Lu2Fe9Ni3Sb7 in P-6 by DFT-PBE → net magnetization 0.94 μB per atom
CuPdCo4Pt2 in P2/m by DFT-PBEsol → net magnetization 0.99 μB per atom
FeTaSe4 in P-6m2 by rev-vdW-DF2 → net magnetization 0.25 μB per atom
Mn6IrFeN2 in Fm-3m, under biaxial strain of -2.4% in the (001) plane by DFT-PBE (remark: doubtful) → net magnetization 0.43 μB per atom
Co2AgCu2 in R-3m by DFT-PBE → net magnetization 0.67 μB per atom
Ruddlesden–Popper dipotassium nickel tetrafluoride by vdW-DF-cx (remark: not the ground state) → net magnetization 0.29 μB per atom
Mn2PBr in P3m1 by DFT (LDA) → net magnetization 0.06 μB per atom
MnZrO3 in R3c by DFT-PBE → net magnetization 0.00 μB per atom